Calculated properties

r²SCAN gives ordered Mg0.5Zn0.5O (No. 166) an average net Bader charge per Mg atom of 1.76 e, an average net Bader charge per Zn atom of 1.03 e and an average net Bader charge per O atom of -1.40 e.
r²SCAN predicts that TlGd(SeO4)2 (P-3m1) has an average net Bader charge per Tl atom of 0.87 e, an average net Bader charge per Gd atom of 2.32 e, an average net Bader charge per Se atom of 3.04 e and an average net Bader charge per O atom of -1.16 e.